First-principles data

substitutional hydrogen on an oxygen site, H_O, in amorphous indium silicon zinc oxide (In:Si:Zn = 3:1:2); HSE06 (relaxed in HSE06) (remark: a learned potential made the glass; not checked against measurements); σ over sites of the H insertion energy per atom, from H₂ gas into the vacancy, empty charge state 0, filled charge state +1, EF = CBM: 0.59 eV; σ over sites of the H insertion energy per atom, from H₂ gas into the vacancy, empty charge state +2, filled charge state +1, EF = CBM: 0.36 eV